Calculated properties

Compound  Symmetry  Functional  Result
triclinic GaPO3Se  P1, no. 1  r2SCAN  effective hole mass 18° away from the [101] direction 2.7 mₑ; hole mass 15° off the (010) normal 4.8 mₑ; hole eff. mass (25° from a) 14 mₑ
hexagonal TiNiGa intermetallic  P-6m2, no. 187  r2SCAN  Bader volume averaged over Ti sites 10.4 Å3; Bader volume averaged over Ni sites 15.1 Å3; Bader volume averaged over Ga sites 15.8 Å3
GaGeO3  P-31m  HSE06  calculated band-gap energy 3.9 eV
CaCo2(P2O7)2  P1  r²SCAN+U  shear modulus μ 47.6 GPa; Young's modulus E 120 GPa; Poisson coefficient 0.26; density 3.38 g/cm^3; bulk modulus −V(∂P/∂V) 79.8 GPa; A^U 0.70
tetragonal yttrium iridium platinum silicide YIrPtSi2  P4/nmm, no. 129  r2SCAN  electron occupation of the 4d subshell per yttrium atom 2.1; occupied Y 4d band centre relative to EF -3.08 eV; electron occupation of the 5d subshell per iridium atom 8.1; occupied Ir 5d band centre relative to EF -3.66 eV; electron occupation of the 5d subshell per platinum atom 8.9; occupied Pt 5d band centre relative to EF -4.91 eV
cubic potassium iridium hydride K2IrH6  Fm-3m, no. 225  r2SCAN  calculated direct band gap 0.75 eV; bandgap calculated with spin–orbit coupling (SOC) 0.51 eV
Mg3MoO6  R3  r2SCAN  Pugh ratio (K/G) 1.90; longitudinal sound velocity 7.81 km/s; S-wave velocity VS 4.34 km/s; Debye sound velocity vD 4.84 km/s; θ_Debye 659 K; κ_min 1.9 W/m·K
rhombohedral strontium bismuth selenide SrBi2Se4  R-3m, no. 166  r²SCAN+rVV10  bulk modulus B0 36 GPa
monoclinic C2H12O4S  P2_1/c, no. 14  r²SCAN+rVV10 shifted to the HSE06 gap  index of refraction at 589 nm along a principal axis tilted 34° from a 1.52; real part of the refractive index for E ∥ b at 589 nm 1.57; refractive index n for 589 nm light polarised at 44° to the c axis 1.59
SrRu2Si2  I4/mmm  r2SCAN  formation energy from the elements -0.7 eV/atom
orthorhombic platinum phosphide Pt2P  Cmc2_1, no. 36  r2SCAN  R(450 nm) 48 %; R(550 nm) 53 %; R(633 nm) 55 %; R(650 nm) 56 %
tetragonal Zr2PdGa8 intermetallic  P4/mmm, no. 123  r2SCAN  R(450 nm) 56 %; R(550 nm) 56 %; R(633 nm) 57 %; R(650 nm) 58 %
rhombohedral perovskite NiPrO3  -  r²SCAN+U  bulk modulus B0 180 GPa
tetragonal Cu5ZnAl2 intermetallic  I4_1/amd, no. 141  r2SCAN  electron occupation of the 3d subshell per copper atom 9.8; occupied Cu 3d band centre relative to EF -3.69 eV; electron occupation of the 3d subshell per zinc atom 10; occupied Zn 3d band centre relative to EF -8.00 eV; electron occupation of the 3p subshell per aluminum atom 3.0; occupied Al 3p band centre relative to EF -4.03 eV
monoclinic niobium rhodium telluride NbRhTe2  P2_1/c, no. 14  r²SCAN+rVV10  calculated band-gap energy 0.0 eV
Rb5AuSb2  R-3m  r²SCAN+rVV10  Vzz at the Sb nucleus 11.6 ×10²¹ V/m²; η of the EFG at Sb 0.00; size of the Sb NMR quadrupolar coupling CQ 152 MHz; maximum antimony nuclear quadrupole resonance (NQR) frequency 45.7 MHz